Calculations on F$_8$Mg$_2$SrV in Cmmm, no. 65 with r²SCAN+U (remark: without LO-TO splitting) yield a highest-frequency Γ mode without LO–TO splitting of 509 cm⁻¹.
With r²SCAN+U, we obtain for Sr3CoScO6 in R-3c (remark: without LO-TO splitting) a highest-frequency Γ mode without LO–TO splitting of 614 cm⁻¹.
Calculations on LiSe$_2$Zr in P$\bar{3}$m1, no. 164 with r²SCAN (remark: without LO-TO splitting) yield a highest-frequency Γ mode without LO–TO splitting of 321 cm⁻¹.
Calculations on Ba$_2$S$_5$Te$_2$ in P$\bar{1}$, no. 2 with r²SCAN+rVV10 (remark: has imaginary modes; without LO-TO splitting) yield a highest-frequency Γ mode without LO–TO splitting of 342 cm⁻¹.